Calculated properties

With DFT (r2SCAN), we obtain for ZnTe (space group F-43m) doped with 2.8×10²⁰ cm⁻³ P occupying 1.56% of the Te sublattice (non-SOC calculation, ordered array of charge-neutral dopants, undoped r2SCAN+rVV10 cell parameters) (remark: not checked against measurements) a scattering potential of the dopant for valence band holes (product of cell volume and r.m.s. matrix element, wave vector change 0.45 Å⁻¹, 0.14 eV from the band edge) of 20 eV Å³.
With DFT (r2SCAN), we obtain for GaSb (space group F-43m) doped with 5.5×10²⁰ cm⁻³ Hg occupying 3.12% of the Ga sublattice (non-SOC calculation, ordered array of charge-neutral dopants, undoped r2SCAN+rVV10 cell parameters) (remark: not checked against measurements) a scattering potential of the dopant for valence band holes (product of cell volume and r.m.s. matrix element, wave vector change 0.52 Å⁻¹, 0.30 eV from the band edge) of 99 eV Å³.
Calculations on R3m γ-InSe with 6.25% Cd_In (Cd concentration 1.1×10²¹ cm⁻³) (bulk layered host, neutral dopants in periodic supercell geometry at the site neighboring 3 Se and 1 In (bottom half of the layer in z), lattice held at undoped r2SCAN+rVV10 values, site sym. 3m, w/o SOC) with r²SCAN on r²SCAN+rVV10 geometries (remark: not checked against measurements; another form is close in energy, and other methods may prefer it) yield a scattering potential of the dopant for valence band holes (product of cell volume and r.m.s. matrix element, wave vector change 0.37 Å⁻¹, 0.61 eV from the band edge) of 170 eV Å³.